Within r²SCAN+rVV10//rev-vdW-DF2, dissociation of adsorbed SiFI into SiF* and I* on Si-terminated t-WSi2(112) (tetragonal) (remark: not checked against measurements; the surface itself rearranges) is found to have a reaction energy (each species adsorbed separately) of -0.26 eV.
the reaction Rh(CH2CHCHCH2)(Cp)* → Rh(Cp)* + CH2CHCHCH2* on Rh(111) was studied in optB88-vdW//rev-vdW-DF2 (remark: this method puts whole depositions too far uphill), where its reaction energy (each species adsorbed separately) equals -0.59 eV.
CHCCHCCH* → CHCCH* + CHC* on Mo(321) was studied in rev-vdW-DF2 (remark: not checked against measurements), where its reaction energy (each species adsorbed separately) equals -0.56 eV.
The reaction [C4H12NSi]* + Mo(CO)6 → [C4H12NSi]Mo(CO)5* + CO at a full inhibitor layer of bis(dimethylamino)dimethylsilane (bound by SiMe2(NMe2)2 + H* → SiC4H12N* + C2H7N; 1.8 per nm²) on amorphous Al2O3 surface with an OH density of 7.2 nm⁻² (1.11 nm² cell) was studied in ωB97M-V//r²SCAN+rVV10 (remark: not checked against measurements; one patch of a glass that a learned potential made; the slab has a lower form), where its reaction energy (from the separated reactants to the adsorbed products) equals 0.20 eV and its reaction energy (from the separated reactants to the separated products) equals 0.40 eV.
the ring-opening step cyclo[C(CH2CH3)(O)CHCHCHCH]* -> CH3CH2C(O)CHCHCHCH* on the Ni(111) surface was studied in r²SCAN+rVV10//rev-vdW-DF2 (remark: not checked against measurements), where its reaction energy (each species adsorbed separately) equals -0.34 eV.
Within rev-vdW-DF2//r²SCAN+rVV10, the reaction AsH2* + H* → AsH* + H2(g) (elimination from an adsorbed fragment; the group's H leaves with the other site's H) at the two atoms of one dimer (Ge-AsH2 and Ge-H) on H/Si(001)-(2×1), H-covered everywhere but the reaction site (2.36 nm² cell) (remark: not checked against measurements) is found to have a reaction energy (to the separated products, at the best site found) of 0.73 eV.
Within RPBE//rev-vdW-DF2, the conversion of adsorbed Ir(CH2CHCH2)2 and adsorbed oxygen into adsorbed Ir(CH2CHCH2)(CH2CCH2) and adsorbed OH on Ir(211) (remark: this method puts whole depositions too far uphill) is found to have a reaction energy (each species adsorbed separately) of -0.06 eV.
Within optB88-vdW//rev-vdW-DF2, the reaction Al(C2H5)(acac)* → Al(C2H5)* + acac* on Al/Ni-terminated NiAl(110) (acac: acetylacetonate) (remark: this method puts whole depositions too far uphill) is found to have a reaction energy (each species adsorbed separately) of 0.86 eV.
Within r²SCAN+rVV10//rev-vdW-DF2, *Ru(CH2CHCHCH2)(CO)3 → *Ru(CH2CHCHCH)(CO)3 + *H over Ru(0001) (remark: this method puts whole depositions too far uphill) is found to have a reaction energy (each species adsorbed separately) of -0.36 eV.
the reaction CH3CH(CH3)NH* → CH3CH(CH3)N* + H* on Ni/Si-terminated NiSi(111) was studied in rev-vdW-DF2 (remark: not checked against measurements), where its reaction energy (each species adsorbed separately) equals -0.30 eV.
Within rev-vdW-DF2, the reaction Ti(NH3)Br3* → Ti(NH3)Br2* + Br* on N/Ti-terminated TiN(100) (remark: this method puts whole depositions too far uphill) is found to have a reaction energy (each species adsorbed separately) of 0.72 eV.
Within rev-vdW-DF2//r²SCAN+rVV10, the reaction MoOCl4 → MoOCl3* + Cl* at a full inhibitor layer of trimethoxy(propyl)silane (bound by Si(nPr)(OMe)3 → SiC5H13O2* + CH2O* + ½ H2; 2.0 per nm²) on bare W(110) slab (1.48 nm² cell) (remark: not checked against measurements; a product has no bond to the surface, and might desorb; the inhibitors move aside, over an unknown barrier) is found to have a reaction energy (from the separated reactants to the adsorbed products) of -2.44 eV.
Within r²SCAN+rVV10//rev-vdW-DF2, the reaction CH2NH2* → CH2NH* + H* on Si-terminated ZrSi2(021) (axes c < a < b) (remark: not checked against measurements) is found to have a reaction energy (each species adsorbed separately) of 0.02 eV.
Within r²SCAN+rVV10//rev-vdW-DF2, the reaction N(CH3)2* → CH3NCH2* + H* on Al-terminated Al3Ti(110) (remark: not checked against measurements) is found to have a reaction energy (each species adsorbed separately) of 0.94 eV.
Within r²SCAN+rVV10, the etch step *AuCl2 + *Cl → AuCl3(g) (the Au is an adatom, and takes Cl from the terrace) on Cl-covered Au(111) (0.9 Cl atoms per nm² on the terrace) (1.16 nm² cell) (remark: not checked against measurements) is found to have a reaction energy (to the separated products) of 4.10 eV, a reaction energy (to the adsorbed product in its lowest form found) of 0.47 eV and a desorption energy of the gaseous product (from its lowest adsorbed form found) of 3.63 eV.
Within rev-vdW-DF2, the reaction NbH(Cp)* → Nb(Cp)* + H* on Si-terminated NbSi2(10-12) (remark: this method puts whole depositions too far uphill) is found to have a reaction energy (each species adsorbed separately) of -0.06 eV.
the formation of SiOC(CH3)(CHC(CH3)(O))* and H* from SiHOC(CH3)(CHC(CH3)(O))* on MnP-structured RhSi(011) terminated by Si atoms (axes chosen so that b < a < c) was studied in RPBE//rev-vdW-DF2 (remark: not checked against measurements), where its reaction energy (each species adsorbed separately) equals 0.53 eV.
Within RPBE//rev-vdW-DF2, the reaction CoH* → Co* + H* on Al/Co-terminated CoAl(110) (remark: this method puts whole depositions too far uphill; may include the slab's own magnetism; the program warned about an electronic state) is found to have a reaction energy (each species adsorbed separately) of -0.46 eV.
C2H6(ad) → C2H5(ad) + H(ad) on β-Mo2N(001) (Mo/N-terminated) was studied in optB88-vdW//rev-vdW-DF2 (remark: not checked against measurements), where its reaction energy (each species adsorbed separately) equals -0.01 eV.
splitting of chemisorbed CH3C(C)CH3 into adsorbed CH3C(C)CH2 and a hydrogen adatom on Si-terminated Mo5Si3(110) was studied in RPBE//rev-vdW-DF2 (remark: not checked against measurements), where its reaction energy (each species adsorbed separately) equals 0.14 eV.
Within optB88-vdW//rev-vdW-DF2, the surface reaction CH3NH2_ads → CH3_ads + NH2_ads on NiSi2(111), Si termination (remark: not checked against measurements) is found to have a reaction energy (each species adsorbed separately) of -1.05 eV.
Within PBE0-D3(BJ) on r²SCAN+rVV10 geometries, the reaction Si-O + H2O → Si-OH + H-O of one molecule with one Si-O bond in amorphous Na2Si2O5 (mean over 3 typical bonds) (remark: the same calculation in r2SCAN+rVV10 missed its lab check on reaction energies; a learned potential made the glass; the search is unsure in glasses with a metal; at some sites the attacked bond doesn't fully break; at some sites it includes a lasting rearrangement of the glass) is found to have a reaction energy (from the free gas and the empty glass, negative if favourable) of 0.08 eV.
the reaction CH3N(CH2)CH3* → N(CH3)2* + CH2* on Al-terminated Al3Ta(110) was studied in rev-vdW-DF2 (remark: not checked against measurements), where its reaction energy (each species adsorbed separately) equals -0.35 eV.
SiBrN(CH3)2(a) → N(CH3)2(a) + SiBr(a) at the Si-terminated MoSi2(112) surface, tetragonal polymorph was studied in rev-vdW-DF2 (remark: not checked against measurements; the surface itself rearranges), where its reaction energy (each species adsorbed separately) equals 0.05 eV.
Within HSE06-D3(BJ)//r²SCAN+rVV10 with a ωB97M-V cluster correction, the etch step (*N)Si(OH)3 + H2O(g) → *NH + Si(OH)4(g) (H2O breaking the last Si-N back bond; once the site has reacted with 2 H2O) on amorphous Si3N4 with 4.3 NH2 and 4.3 NH per nm² (at the Si that starts bonded to O at 1.62, O at 1.64, O at 1.64 and N at 1.75 Å, whose 1.75 Å bond breaks, 1.16 nm² cell) (remark: not checked against measurements; its edge-sharing tetrahedra may be unusually reactive; one patch of a glass that a learned potential made; one site of one small amorphous model; the surface is metastable, as it has a lower form) is found to have a reaction energy (from the separated reactants to the separated products) of 0.11 eV, a reaction energy (from the separated reactants to the adsorbed products, before desorption) of -1.07 eV and a desorption energy of the gaseous product of 1.19 eV.
Within r²SCAN+rVV10//rev-vdW-DF2, the reaction NH2* → NH* + H* on Ru/Si-terminated CsCl-type RuSi(110) (remark: not checked against measurements) is found to have a reaction energy (each species adsorbed separately) of -0.07 eV.
Within optB88-vdW//r²SCAN+rVV10, the reaction [C4H9S]* + Ti(NMe2)4 → NMe2* + [C4H9S]Ti(NMe2)3 (Ti(NMe2)4 = tetrakis(dimethylamido)titanium) at a full inhibitor layer of butanethiol (bound by BuSH + OH* → C4H9S* + H2O; 2.7 per nm²), less one molecule per cell, on amorphous TiO2 with 4.1 OH per nm² (1.46 nm² cell) (remark: not checked against measurements; one patch of a glass that a learned potential made) is found to have a reaction energy (from the separated reactants to the separated products) of 0.23 eV.
Within optB88-vdW//r²SCAN+rVV10, the reaction Ru(tmm)(CO)3 → C7H5O3Ru* + H* (by C-H scission; Ru(tmm)(CO)3 = tricarbonyl(trimethylenemethane)ruthenium) at a full inhibitor layer of acetic acid (bound by AcOH → C2H3O2* + ½ H2; 6.8 per nm²), less one molecule per cell, on bare Co(0001) slab (1.47 nm² cell) (remark: not checked against measurements; the inhibitors move aside, over an unknown barrier) is found to have a reaction energy (from the separated reactants to the adsorbed products) of 0.60 eV.
Within optB88-vdW//r²SCAN+rVV10, the reaction H2 → H* + H* on bare Cu(100) (1.01 nm² cell) (remark: not checked against measurements) is found to have a reaction energy (from the separated reactants to the adsorbed products) of -0.18 eV.
Within r²SCAN+rVV10//rev-vdW-DF2, the loss of the (CH3)3CN ligand from Ta((CH3)3CN)* to give Ta* + (CH3)3CN* on the Si termination of TaSi2(10-12) (remark: this method puts whole depositions too far uphill) is found to have a reaction energy (each species adsorbed separately) of 0.88 eV.
Within rev-vdW-DF2 on r²SCAN+rVV10 geometries, the reaction Si-O + H2O → Si-OH + H-O of one molecule with one Si-O bond in amorphous-phase Si4O5N2 (at one 1.64 Å bond picked for a low transition state, with the attacked Si bonded to 3 O and 1 N, and the leaving O to 2 Si at an angle of 94° to the bond) (remark: the same calculation in r2SCAN+rVV10 missed its lab check on reaction energies; a learned potential made the glass) is found to have a reaction energy (from the free gas and the empty glass, negative if favourable) of -0.69 eV.
Within r²SCAN+rVV10, the etch step *In + *PH2 + HF(g) → *In-F + PH3(g) (HF turning PH2 into PH3; once the site has reacted with 1 HF) on InP(100)-(2×2), ending in P dimers with one H each (1.39 nm² cell) (remark: not checked against measurements; other bonds change too) is found to have a reaction energy (from the separated reactants to the separated products, at the best site found) of 1.50 eV.